Calculated properties

According to r²SCAN, Sr2Cu3AuGa4 [P-4m2] has a 4p orbital population per Ga atom (occupied states) of 2.6 and a band center ε_4p − E_F of occupied Ga states of -2.50 eV. At the r2SCAN+rVV10 level, TaTe2 [Pnma] shows a 5d orbital population per Ta atom (occupied states) of 4.1, a band center ε_5d − E_F of occupied Ta states of -2.26 eV, a 5s orbital population per Te atom (occupied states) of 1.8, a band center ε_5s − E_F of occupied Te states of -11.25 eV, a 5p orbital population per Te atom (occupied states) of 4.2 and a band center ε_5p − E_F of occupied Te states of -2.92 eV. According to r²SCAN, KAgRe₂O₈ [C2/m, #12] has a 2p orbital population per O atom (occupied states) of 4.7 and an occupied O 2p band center relative to the valence band maximum of -3.26 eV. According to r2SCAN+U, double perovskite Sr₂CuOsO₆ has a 3d orbital population per Cu atom (occupied states) of 9.2, a band center ε_3d − E_F of occupied Cu states of -4.26 eV, a 5d orbital population per Os atom (occupied states) of 5.1, a band center ε_5d − E_F of occupied Os states of -5.50 eV, a 2p orbital population per O atom (occupied states) of 5.1 and a band center ε_2p − E_F of occupied O states of -3.72 eV. According to r²SCAN, V₃Rh₂Pd₃ [Immm, #71] has a 3d orbital population per V atom (occupied states) of 3.8, a band center ε_3d − E_F of occupied V states of -1.98 eV, a 4d orbital population per Rh atom (occupied states) of 8.2, a band center ε_4d − E_F of occupied Rh states of -3.12 eV, a 4d orbital population per Pd atom (occupied states) of 9.2 and a band center ε_4d − E_F of occupied Pd states of -3.74 eV. According to r²SCAN, Ag₆Au₅Bi [Cmmm, #65] has a 4d orbital population per Ag atom (occupied states) of 9.9, a band center ε_4d − E_F of occupied Ag states of -4.68 eV, a 5d orbital population per Au atom (occupied states) of 9.8, a band center ε_5d − E_F of occupied Au states of -4.33 eV, a 6s orbital population per Bi atom (occupied states) of 1.9 and a band center ε_6s − E_F of occupied Bi states of -11.16 eV. At the r²SCAN level, CaSe₂O₅ [Pbcn, #60] shows a 4p orbital population per Se atom (occupied states) of 2.1, an occupied Se 4p band center relative to the valence band maximum of -4.62 eV, a 2p orbital population per O atom (occupied states) of 4.9 and an occupied O 2p band center relative to the valence band maximum of -2.47 eV. At the r2SCAN+rVV10 level, C₉H₁₃NO₆S [P2₁, #4] shows a 2p orbital population per N atom (occupied states) of 3.9, an occupied N 2p band center relative to the valence band maximum of -6.94 eV, a 3p orbital population per S atom (occupied states) of 1.5 and an occupied S 3p band center relative to the valence band maximum of -6.40 eV. According to r²SCAN, Ho₃AuO₆ [P-1, #2] has a 5d orbital population per Ho atom (occupied states) of 1.2, an occupied Ho 5d band center relative to the valence band maximum of -2.64 eV, a 5d orbital population per Au atom (occupied states) of 8.8, an occupied Au 5d band center relative to the valence band maximum of -3.85 eV, a 2p orbital population per O atom (occupied states) of 4.9 and an occupied O 2p band center relative to the valence band maximum of -2.11 eV. At the r²SCAN level, Mo₂Cr₄Ge₃C₃ [C2/c, #15] shows a 4d orbital population per Mo atom (occupied states) of 5.2, a band center ε_4d − E_F of occupied Mo states of -3.70 eV, a 3d orbital population per Cr atom (occupied states) of 5.0, a band center ε_3d − E_F of occupied Cr states of -2.54 eV, a 4s orbital population per Ge atom (occupied states) of 1.4 and a band center ε_4s − E_F of occupied Ge states of -9.08 eV. At the r²SCAN level, Fe₂Ni₉Au [P4/mmm, #123] shows a 3d orbital population per Fe atom (occupied states) of 6.6, a band center ε_3d − E_F of occupied Fe states of -3.66 eV, a 3d orbital population per Ni atom (occupied states) of 8.8, a band center ε_3d − E_F of occupied Ni states of -2.25 eV, a 5d orbital population per Au atom (occupied states) of 9.6 and a band center ε_5d − E_F of occupied Au states of -5.44 eV. At the r²SCAN level, ScAuZn₄ [P6/mmm, #191] shows a 3d orbital population per Sc atom (occupied states) of 2.4, a band center ε_3d − E_F of occupied Sc states of -1.96 eV, a 5d orbital population per Au atom (occupied states) of 9.7, a band center ε_5d − E_F of occupied Au states of -5.14 eV, a 3d orbital population per Zn atom (occupied states) of 10 and a band center ε_3d − E_F of occupied Zn states of -7.71 eV. According to r²SCAN, Ba₂Cu₂In [Cmmm, #65] has a 5p orbital population per In atom (occupied states) of 2.6 and a band center ε_5p − E_F of occupied In states of -1.11 eV. According to r²SCAN, NbRhGe [Pnma, #62] has a 4p orbital population per Ge atom (occupied states) of 2.9 and a band center ε_4p − E_F of occupied Ge states of -4.01 eV. At the r2SCAN+rVV10 level, C₁₃H₁₁Br₂NO₃S₂ [P-1, #2] shows a 2p orbital population per C atom (occupied states) of 2.6, an occupied C 2p band center relative to the valence band maximum of -5.46 eV, a 1s orbital population per H atom (occupied states) of 0.6, an occupied H 1s band center relative to the valence band maximum of -5.82 eV, a 2p orbital population per O atom (occupied states) of 4.6 and an occupied O 2p band center relative to the valence band maximum of -4.43 eV. According to r2SCAN+U, Cu₂V₂O₇ [C2/m, #12] has a 3d orbital population per Cu atom (occupied states) of 9.1, an occupied Cu 3d band center relative to the valence band maximum of -3.04 eV, a 3d orbital population per V atom (occupied states) of 2.9, an occupied V 3d band center relative to the valence band maximum of -3.29 eV, a 2p orbital population per O atom (occupied states) of 4.9 and an occupied O 2p band center relative to the valence band maximum of -2.44 eV.